DFT results

Q: What does DFT-PBEsol give for germanium carbide (space group No. 156)?
A: The lowest optical phonon at the zone centre (negative if imaginary) is 101.3 cm⁻¹.

Q: What does GFN1-xTB (tight binding) give for ScBi2Se4 (space group R-3m) (remark: doubtful: it relaxed to a cell whose proportions differ from the given one's by over 8%)?
A: The lowest optical phonon at the zone centre (negative if imaginary) is 32.95 cm⁻¹.